{"compound": "Sn₉C", "space_group": "R3m, no. 160", "method": "SevenNet-l3i5 (machine-learned potential)", "formation energy from the elements [eV per atom]": 0.33}
{"compound": "AlMn₃Cr₂", "space_group": "P4/mmm, no. 123", "system": "+1.5% (001) biaxial strain", "method": "DFT-PBEsol", "lowest optical phonon frequency at Γ (imaginary shown as negative) [cm⁻¹]": 82.58}